Simulation summary

r²SCAN predicts that ZrNbMo4 [P4/mmm] has a mass density of 9.27 g/cm³, a formation energy ΔEcp relative to the most competing phases of 46 meV per atom, a cohesive energy of the solid of 5.85 eV/atom and a density of states at the Fermi level of 0.52 per eV per atom.
r²SCAN gives Na11Li2Bi [P4/mmm] a mass density of 1.66 g/cm³, a formation energy ΔEcp relative to the most competing phases of 91 meV per atom, a cohesive energy of the solid of 1.32 eV/atom and a density of states at the Fermi level of 0.45 per eV per atom.
r²SCAN gives PtCu3Be4 [Im-3m] a mass density of 8.63 g/cm³, a formation energy ΔEcp relative to the most competing phases of 53 meV per atom, a cohesive energy of the solid of 4.34 eV/atom and a density of states at the Fermi level of 0.28 per eV per atom.
r²SCAN+rVV10 gives Cs2Ti3O7 [C2/c] a mass density of 3.73 g/cm³ and a cohesive energy of the solid of 6.04 eV/atom.
r²SCAN gives SrRh2Be4P2 [P4/mmm] a mass density of 5.08 g/cm³, a formation energy ΔEcp relative to the most competing phases of 109 meV per atom, a cohesive energy of the solid of 4.51 eV/atom and a density of states at the Fermi level of 0.14 per eV per atom.
r²SCAN gives NaCaPtH6 [F-43m] a mass density of 4.71 g/cm³, a formation energy ΔEcp relative to the most competing phases of 67 meV per atom, a cohesive energy of the solid of 3.02 eV/atom and a density of states at the Fermi level of 0.13 per eV per atom.
rev-vdW-DF2 predicts that ordered In0.25Ga0.75Se0.25S0.75 [P3m1] has a mass density of 4.34 g/cm³ and a formation energy ΔEcp relative to the most competing phases of 35 meV per atom.
When Y5Si3 (P63/mcm) is measured, the density is 4.5 g/cm³ (D8_8). GGA-PBE gives Mn5Si3-type Y5Si3 a mass density of 4.45 g/cm³, a formation energy ΔEcp relative to the most competing phases of -43 meV per atom, a cohesive energy of the solid of 5.06 eV/atom and a density of states at the Fermi level of 0.58 per eV per atom.